DFT (PBE) gives NbTaN (space group P4/nmm, #129) (remark: without LO-TO splitting) a maximum zone-center phonon frequency (no LO-TO splitting) of 560 cm-1.